BaTiTeO6 (P312) / DD-RSH-CAM with spin-orbit coupling / calculated bandgap energy: 6.0 eV
Ca2Cu2HfS5 (#12) / HSE06 / calculated bandgap energy: 1.0 eV
Ba4Hf3TiO12 (#38) / HSE06 / calculated bandgap energy: 4.7 eV
Pb2YSbO6 (#15) / r2SCAN+rVV10 / calculated bandgap energy: 3.2 eV
NaMn3(CO3)4 (#155) / r2SCAN+U / calculated bandgap energy: 0.0 eV
InGeTe3 (#162) / HSE06+D3 / calculated bandgap energy: 0.7 eV
AgAlTeS (#9) / HSE06 / calculated bandgap energy: 2.4 eV
CaLu2O4 (#63) / PBE0 / calculated bandgap energy: 5.5 eV
Nd5AsSe4 (#71) / r²SCAN (remark: 4f levels left out) / calculated bandgap energy: 0.0 eV
K2TeOF4 (#63) / r2SCAN+rVV10 / calculated bandgap energy: 5.4 eV
LiSbS (#129) / HSE06 / calculated bandgap energy: 0.0 eV
C-type GaP3O9 / r²SCAN / calculated bandgap energy: 6.0 eV
CsDyO2 (#194) / r²SCAN (remark: 4f levels left out) / calculated bandgap energy: 3.3 eV
Pb7SiO16 (#71) / HSE06 / calculated bandgap energy: 0.2 eV
Hg2Tl7 (#12) / r²SCAN / calculated bandgap energy: 0.0 eV
Li5YS4 (#10) / HSE06 / calculated bandgap energy: 3.5 eV
K2Ta3Cl9 (C2/m) / HSE06 / calculated bandgap energy: 1.9 eV
Li12ZnNb14O42 (P1) / r²SCAN / calculated bandgap energy: 3.9 eV
Sn3S2Br2 (#12) / optB86b-vdW / calculated bandgap energy: 0.9 eV
AgHg2AlS4 (#121) / HSE06 / calculated bandgap energy: 1.6 eV
Th3PN3 (#148) / HSE06 / calculated bandgap energy: 1.1 eV
AgZn2InTe4 (#121) / DD-r2SCANH with spin-orbit coupling / calculated bandgap energy: 1.4 eV
Y7ScO12 (#15) / r2SCAN0 / calculated bandgap energy: 6.6 eV
Cd2Sn3O8 (#212) / G0W0 with spin-orbit coupling / calculated bandgap energy: 3.5 eV